## HfV3O8 (space group Pm)
PBE results
average nearest-neighbor distance at the 5-coordinate V site: 1.880 Å